Calculated properties

- amorphous Ga-Zn oxide (Ga:Zn = 1:5), Zn atom (bonded to 4 O at 1.95 to 2.08 Å), defect-free, quenched sample 6: DFT (r2SCAN) (remark: such values missed their lab check; a learned potential made the glass) zinc-67 quadrupolar coupling C_Q -11.0 MHz, quadrupolar asymmetry parameter η_Q 0.57
- In-Ga-Zn oxide (amorphous, 3:2:1 metal atomic ratio), Zn atom (bonded to 4 O; 3.23 Å from the defect) at an O vacancy (charge 0; the missing O was bonded to 1 In, 1 Ga and 1 Zn; nearest metals Zn at 2.1 Å, In at 2.3 Å, Ga at 2.5 Å, Ga at 2.6 Å and Zn at 3.2 Å): LAK on r2SCAN geometries (remark: such values missed their lab check; a learned potential made the glass) zinc-67 quadrupolar coupling C_Q 16.9 MHz
- In-Ga-Zn oxide (amorphous, 2:1:3 metal atomic ratio), Zn atom (bonded to 4 O; 3.63 Å from the defect) at an O vacancy holding two H (charge +2; as one H on metal and a hydroxyl; the missing O was bonded to 4 In; nearest metals In at 2.2 Å, In at 2.2 Å, In at 2.5 Å, Zn at 3.0 Å and In at 3.1 Å): HSE06 on r2SCAN geometries (remark: such values missed their lab check; a learned potential made the glass; includes a lasting rearrangement of the glass) zinc-67 quadrupolar coupling C_Q 16.3 MHz
- non-crystalline Ga-Zn oxide of metal composition Ga:Zn = 2:1, Zn atom (bonded to 4 O at 1.95 to 2.19 Å), sample 8, generated by quenching, no defect introduced: HSE06 on r2SCAN geometries (remark: such values missed their lab check; a learned potential made the glass) zinc-67 quadrupolar coupling C_Q 26.6 MHz
- non-crystalline In-Zn oxide of metal composition In:Zn = 1:2, Zn atom (bonded to 4 O at 1.95 to 1.96 Å), sample 3, generated by quenching, no defect introduced: HSE06 on r2SCAN geometries (remark: such values missed their lab check; a learned potential made the glass) zinc-67 quadrupolar coupling C_Q 25.1 MHz
- In-Ga-Zn oxide (amorphous, 1:2:1 metal atomic ratio), Zn atom (bonded to 4 O; 3.90 Å from the defect) at interstitial H (charge -1; as a hydroxyl; nearest metals In at 2.5 Å, Zn at 2.6 Å, In at 2.7 Å, In at 2.7 Å and Zn at 2.8 Å): HSE06 on r2SCAN geometries (remark: such values missed their lab check; a learned potential made the glass; it may ionize in a larger cell; metals trap two of the electrons, and in HSE06 such forms are almost never as stable as charge +1; includes a lasting rearrangement of the glass) zinc-67 quadrupolar coupling C_Q 21.2 MHz
- non-crystalline In-Zn oxide of metal composition In:Zn = 1:5, Zn atom (bonded to 4 O; 3.84 Å from the defect) (the higher in coupling of 2 such) at interstitial H (charge -1; as a hydroxyl; nearest metals Zn at 2.0 Å, Zn at 2.3 Å, Zn at 2.5 Å, Zn at 2.5 Å and Zn at 2.8 Å): HSE06 on r2SCAN geometries (remark: such values missed their lab check; a learned potential made the glass; it may ionize in a larger cell; metals trap two of the electrons, and in HSE06 such forms are almost never as stable as charge +1) zinc-67 quadrupolar coupling C_Q 29.2 MHz
- In-Ga-Zn oxide (amorphous, 1:1:2 metal atomic ratio), Zn atom (bonded to 3 O; to 4 O without the defect; 1.92 Å from the defect) at an O vacancy (charge 0; the missing O was bonded to 1 In, 1 Ga and 2 Zn; nearest metals Zn at 1.8 Å, In at 1.9 Å, Zn at 1.9 Å, Ga at 2.5 Å and Zn at 3.4 Å): DFT (r2SCAN) (remark: such values missed their lab check; a learned potential made the glass) zinc-67 quadrupolar coupling C_Q -18.6 MHz, quadrupolar asymmetry parameter η_Q 0.37
- In-Ga-Zn oxide (amorphous, 1:3:2 metal atomic ratio), Zn atom (bonded to 4 O at 1.88 to 2.04 Å), sample 8, generated by quenching, no defect introduced: DFT (r2SCAN) (remark: such values missed their lab check; a learned potential made the glass) zinc-67 quadrupolar coupling C_Q -24.4 MHz, quadrupolar asymmetry parameter η_Q 0.31
- amorphous In-Ga-Zn oxide (In:Ga:Zn = 5:1:6), Zn atom (bonded to 4 O at 1.93 to 2.12 Å), defect-free, quenched sample 6: HSE06 on r2SCAN geometries (remark: such values missed their lab check; a learned potential made the glass) zinc-67 quadrupolar coupling C_Q 23.2 MHz
- non-crystalline Ga-Zn oxide of metal composition Ga:Zn = 1:2, Zn atom (bonded to 4 O at 1.91 to 2.16 Å), sample 4, generated by quenching, no defect introduced: HSE06 on r2SCAN geometries (remark: such values missed their lab check; a learned potential made the glass) zinc-67 quadrupolar coupling C_Q -26.2 MHz
- non-crystalline In-Zn oxide of metal composition In:Zn = 1:3, Zn atom (bonded to 5 O; 3.37 Å from the defect) at interstitial H (charge -1; as H on metal; nearest metals Zn at 1.6 Å, Zn at 1.7 Å, Zn at 2.0 Å, Zn at 2.6 Å and Zn at 3.4 Å): LAK on r2SCAN geometries (remark: such values missed their lab check; a learned potential made the glass; usually not the lowest form at this charge) zinc-67 quadrupolar coupling C_Q 16.2 MHz
- In-Ga-Zn oxide (amorphous, 1:1:4 metal atomic ratio), Zn atom (bonded to 5 O at 1.91 to 2.19 Å), sample 6, generated by quenching, no defect introduced: HSE06 on r2SCAN geometries (remark: such values missed their lab check; a learned potential made the glass; the sign means little, as η is near 1) zinc-67 quadrupolar coupling C_Q 22.5 MHz
- In-Ga-Zn oxide (amorphous, 1:3:6 metal atomic ratio), Zn atom (bonded to 4 O; 3.39 Å from the defect) at an O vacancy with one H 2.9 Å away (charge -1; as H on metal; the missing O was bonded to 1 Ga and 3 Zn; the metals nearest to the vacant site are Zn at 1.7 Å, Ga at 1.7 Å, Zn at 1.7 Å, Zn at 2.6 Å and Zn at 2.9 Å): LAK on r2SCAN geometries (remark: such values missed their lab check; a learned potential made the glass; metals trap two of the electrons, and in HSE06 such forms are almost never as stable as charge +1) zinc-67 quadrupolar coupling C_Q 16.2 MHz
- In-Ga-Zn oxide (amorphous, 3:1:2 metal atomic ratio), Zn atom (bonded to 4 O; 3.32 Å from the defect) at an O vacancy with one H 2.1 Å away (charge -1; as H on metal; the missing O was bonded to 3 In; the metals nearest to the vacant site are In at 1.8 Å, In at 2.1 Å, In at 2.5 Å, In at 3.7 Å and In at 3.7 Å): HSE06 on r2SCAN geometries (remark: such values missed their lab check; a learned potential made the glass; the structure isn't a minimum in HSE06; it may ionize in a larger cell; metals trap two of the electrons, and in HSE06 such forms are almost never as stable as charge +1) zinc-67 quadrupolar coupling C_Q 25.2 MHz
- non-crystalline Ga-Zn oxide of metal composition Ga:Zn = 1:1, Zn atom (bonded to 4 O at 1.94 to 2.01 Å) (the higher in coupling of 2 such), sample 8, generated by quenching, no defect introduced: DFT (r2SCAN) (remark: such values missed their lab check; a learned potential made the glass) zinc-67 quadrupolar coupling C_Q -8.3 MHz, quadrupolar asymmetry parameter η_Q 0.87
- In-Ga-Zn oxide (amorphous, 1:4:1 metal atomic ratio), Zn atom (bonded to 4 O; 3.86 Å from the defect) at an O vacancy (charge +2; the missing O was bonded to 1 In, 1 Ga and 1 Zn; nearest metals Ga at 2.4 Å, Zn at 2.6 Å, In at 2.6 Å, Ga at 2.8 Å and Ga at 2.9 Å): DFT (r2SCAN) (remark: such values missed their lab check; a learned potential made the glass) zinc-67 quadrupolar coupling C_Q 42.4 MHz, quadrupolar asymmetry parameter η_Q 0.44
- InGaZnO₄ (amorphous, quench rate = 3 K/ps), Zn atom (bonded to 4 O at 1.90 to 2.11 Å), sample 6, generated by quenching, no defect introduced: DFT (r2SCAN) (remark: such values missed their lab check; a learned potential made the glass) zinc-67 quadrupolar coupling C_Q 25.3 MHz, quadrupolar asymmetry parameter η_Q 0.72
- non-crystalline In-Zn oxide of metal composition In:Zn = 2:1, Zn atom (neighbours O at 1.89, 2.00, 2.23 and 2.30 Å; H at 1.74 Å; nearest metal In at 3.11 Å; 1.74 Å from the defect) at an O vacancy holding one H (charge +1; as H on metal; the missing O was bonded to 4 In and 1 Zn; nearest metals Zn at 2.1 Å, In at 2.3 Å, In at 2.3 Å, In at 2.5 Å and In at 2.7 Å): LAK on r2SCAN geometries (remark: such values missed their lab check; a learned potential made the glass) zinc-67 quadrupolar coupling C_Q -27.9 MHz, quadrupolar asymmetry parameter η_Q 0.65
- non-crystalline In-Zn oxide of metal composition In:Zn = 1:1, Zn atom (bonded to 5 O; 2.56 Å from the defect) at interstitial H (charge +1; as a hydroxyl; nearest metals Zn at 2.3 Å, Zn at 2.3 Å, Zn at 2.6 Å, In at 2.6 Å and In at 2.8 Å): LAK on r2SCAN geometries (remark: such values missed their lab check; a learned potential made the glass) zinc-67 quadrupolar coupling C_Q 24.2 MHz
- In-Ga-Zn oxide (amorphous, 5:1:3 metal atomic ratio), Zn atom (bonded to 4 O at 1.97 to 2.00 Å), sample 5, generated by quenching, no defect introduced: DFT (r2SCAN) (remark: such values missed their lab check; a learned potential made the glass; the sign means little, as η is near 1) zinc-67 quadrupolar coupling C_Q 17.4 MHz, quadrupolar asymmetry parameter η_Q 0.98
- In-Ga-Zn oxide (amorphous, 2:1:2 metal atomic ratio), Zn atom (bonded to 5 O; 2.84 Å from the defect) at an O vacancy (charge 0; the missing O was bonded to 2 Ga and 1 Zn; nearest metals Ga at 1.3 Å, Zn at 1.9 Å, Ga at 2.7 Å, Zn at 2.8 Å and In at 3.4 Å): LAK on r2SCAN geometries (remark: such values missed their lab check; a learned potential made the glass; includes a lasting rearrangement of the glass) zinc-67 quadrupolar coupling C_Q 23.8 MHz
- In-Ga-Zn oxide (amorphous, 4:2:3 metal atomic ratio), Zn atom (bonded to 3 O; to 4 O without the defect; 1.94 Å from the defect) at an O vacancy holding one H (charge -1; as H on metal; the missing O was bonded to 1 In, 1 Ga and 2 Zn; nearest metals Ga at 1.7 Å, Zn at 1.9 Å, Zn at 1.9 Å, In at 2.6 Å and Ga at 3.2 Å): DFT (r2SCAN) (remark: such values missed their lab check; a learned potential made the glass; metals trap two of the electrons, and in HSE06 such forms are almost never as stable as charge +1) zinc-67 quadrupolar coupling C_Q 27.5 MHz, quadrupolar asymmetry parameter η_Q 0.36
- amorphous In-Zn oxide (In:Zn = 5:1), Zn atom (bonded to 4 O; 2.10 Å from the defect) at an O vacancy (charge +2; the missing O was bonded to 2 In and 1 Zn; nearest metals Zn at 2.1 Å, In at 2.5 Å, In at 2.5 Å, Zn at 2.6 Å and In at 3.4 Å): LAK on r2SCAN geometries (remark: such values missed their lab check; a learned potential made the glass) zinc-67 quadrupolar coupling C_Q 22.4 MHz